DFT results

LaAgAl4Ge2 (space group R-3m), (10-10) surface, 6.1 Å film
functional: HISS
remark: doubtful
density of electronic states g(E) within roughly 0.2 eV on either side of the Fermi level: 0.231 states/eV per atom

FeCoNi3 (space group Cmcm), (001) surface, 5.2 Å film
functional: HSE06 hybrid DFT
remark: doubtful: the cells may be in different spin or electronic states, so their differences needn't come from the stated change
density of electronic states g(E) within roughly 0.2 eV on either side of the Fermi level: 0.175 states/eV per atom
near-EF spin polarization: 50.10 %
maximum spin magnetic moment on a single atom: 3.383 Bohr magnetons